Ni₂PdIrSi₄ [Pm, monoclinic], (010)-plane biaxial strain: +2% by DFT-PBEsol => cell volume per atom 13 Å³ per atom
NbTiN2 [P-6m2] by MS2 => cell volume per atom 10 Å³ per atom
SnSi3O8 [C2], +1% uniaxial strain along [001] by rigid-ion Morse (force field) => cell volume per atom 15 Å³ per atom
BiGaO₄ [P3₁21, trigonal], (0001)-plane biaxial strain: +3% by DFT-r2SCAN (remark: doubtful) => hole effective mass (harmonic mean over directions) 5.380 m_e
MoW₆ [Fmmm, orthorhombic], (010)-plane biaxial strain: +1% by GFN1-xTB (tight binding) => cell volume per atom 18 Å³ per atom
MgPbSe₂ [P-6m2, hexagonal] by PBE+D3(BJ) => cell volume per atom 33 Å³ per atom
MgZn3O4 [P3m1], -1.2% biaxial strain in the (11-20) plane by AM05 => hole effective mass (harmonic mean over directions) 0.809 m_e
AlGa₂PAs₂ [P3m1, trigonal], -1.2% [0001] uniaxial strain by GFN1-xTB (tight binding) => cell volume per atom 23 Å³ per atom
AsGaAl₂N₄ [Pm, monoclinic] by DFT-PBEsol => length of lattice vector a 5.431 Å, lattice parameter b 3.113 Å, cell parameter along the c axis 5.472 Å, ρ_calc 4.596 g cm⁻³, average nearest-neighbor distance 1.911 Å, β (conventional cell) 96.03 deg
V₂H [C2/m, monoclinic], (001)-plane biaxial strain: +3% by DFT-PBE => cell volume per atom 10 Å³ per atom
CuAu-ordered Ga2AsSb [P-4m2] by PET-OMat-S (machine-learned potential) => B0 51 GPa
AlCsH₄ [I-4m2, tetragonal] by PET-MAD-S 1.6 (machine-learned potential) => cell volume per atom 20 Å³ per atom
GaB2N2P [Cm] by HSE06@PBE => calculated Eg 1.9 eV
LaNaS₂ [I4₁/amd, tetragonal], initial structure: Fdd2 by PBE+D3 (remark: doubtful: it includes the strain energy of another functional's geometry) => formation enthalpy -2.0 eV per atom
ZnMg₂O₃ [P-3m1, trigonal] by B3LYP => calculated Eg 5.4 eV
SnTiBa₂O₆ [P4/mmm, tetragonal], (001)-plane biaxial strain: +1.2% by PET-MAD-S 1.6 (machine-learned potential) => ΔE vs. the undeformed cell 3.865 meV atom⁻¹, average in-plane stress (σxx + σyy)/2 (tensile > 0) 3.751 GPa
Al₄ScBN₆ [P3m1, trigonal], at 1.5 GPa by SevenNet-l3i5 (machine-learned potential) => cell volume per atom 10 Å³ per atom
RuCoAl2 [P4/mmm], -2.4% biaxial strain in the (001) plane by SevenNet-l3i5 (machine-learned potential) (remark: without LO-TO splitting) => maximum zone-center phonon frequency (no LO-TO splitting) 333 cm-1
CuCoFe [P3m1, trigonal] by MACE-MPA-0 (machine-learned potential) => cell volume per atom 12 Å³ per atom
V₃Ti₃C₂N₄ [C2/m, monoclinic] by DFT-PBE => shortest Ti–neighbor distance in the first coordination shell 2.053 Å, distance from Ti to its farthest first-shell neighbor 2.189 Å
NbZrN₂ [P4/mmm, tetragonal], +1% [001] uniaxial strain by PET-OMat-S (machine-learned potential) => cell volume per atom 12 Å³ per atom
SnGeSi₁₀ [Cm, monoclinic] by PET-OMat-S (machine-learned potential) => formation enthalpy 0.1 eV per atom
L12 Cu3Ag [Pm-3m], -1% biaxial strain in the (001) plane by EAM (force field) => lowest optical phonon frequency at Γ (imaginary shown as negative) 124.8 cm-1
AgAu [R-3m, rhombohedral] by EAM (force field) => G_VRH 34.10 GPa, Hill-averaged Young's modulus 94.50 GPa, νH 0.386, polycrystalline longitudinal sound velocity 3.482 km s⁻¹, vt (polycrystal) 1.503 km s⁻¹, ΘD (elastic) 197.5 K